| Crystal | Symmetry | Method | Result |
|---|---|---|---|
| V5Fe4Ru | P4/mmm | r2SCAN meta-GGA | average partial charge on vanadium by Bader partitioning 0.86 e; average partial charge on iron by Bader partitioning -0.77 e; average partial charge on ruthenium by Bader partitioning -1.20 e |
| Ir2NiZn4 | I4/mmm, No. 139 | r2SCAN meta-GGA | interband part of Im ε(ω) at a photon energy of 0.5 eV 34; interband part of Im ε(ω) at a photon energy of 0.75 eV 32; interband part of Im ε(ω) at a photon energy of 1 eV 42; interband part of Im ε(ω) at a photon energy of 1.25 eV 41; interband part of Im ε(ω) at a photon energy of 1.5 eV 27; interband part of Im ε(ω) at a photon energy of 2 eV 18 |